Simulation summary

With r2SCAN, we obtain for Pb₂CoTaO₆ (space group Fm-3m) a calculated band gap of 1.53 eV.

With r²SCAN+rVV10, we obtain for HgSb₂ (space group P-3m1) a calculated band gap of 0.00 eV.

Calculations on HgZn₂BeTe₄ (space group I-42m) with G0W0 with spin-orbit coupling yield a calculated band gap of 1.93 eV.

With HSEsol, we obtain for Ba₁₆Ag₁₅Sb₁₅PH (space group Amm2) a calculated band gap of 0.46 eV.

Calculations on Be4Si4SbAs7 (space group P1) with HSE06 yield a calculated band gap of 1.29 eV.

Calculations on InO (space group I4/mmm) with DD-r²SCANH with spin-orbit coupling yield a calculated band gap of 2.14 eV.

With r2SCAN, we obtain for Ba2Au2Si (space group Cmcm) a calculated band gap of 0.00 eV.

With r²SCANh, we obtain for Pb₈Ti₁₅TcO₃₉N (space group Pm) a calculated band gap of 2.07 eV.

Calculations on Pr₄NiSb₄ (space group P-43m) with r2SCAN (remark: 4f levels left out) yield a calculated band gap of 0.00 eV.

Calculations on GeB₄O₇ (space group Pmn2₁) with HSE06 yield a calculated band gap of 6.44 eV.

Calculations on TbPO4 (space group P21/c) with r²SCAN+rVV10 (remark: 4f levels left out) yield a calculated band gap of 6.61 eV.

Calculations on TlLa₇GaAl₇O₂₄ (space group R3) with r²SCANh yield a calculated band gap of 2.80 eV.

With PBEsol, we obtain for orthorhombic zinc tin nitride (space group Pna2₁) a calculated band gap of 0.15 eV.

With r²SCANh, we obtain for Mg16Sb8N23Cl (space group P1) a calculated band gap of 1.72 eV.

With r²SCAN+rVV10, we obtain for CsSiF5 (space group P212121) a calculated band gap of 8.32 eV.

Calculations on Nd₂AlN₃ (space group C2/c) with HSE06 (remark: 4f levels left out) yield a calculated band gap of 2.26 eV.